Computed values

Q: What does r²SCAN give for MgAgGa2 in I4/mmm, no. 139?
A: The DOS at EF is 0.28 per eV per atom.

Q: What does HSE06 give for KAu(IO3)4 in C2?
A: The calculated direct band gap is 3.78 eV, the calculated SOC-corrected band gap is 3.79 eV and the calculated lowest direct bandgap including spin-orbit interaction is 3.82 eV.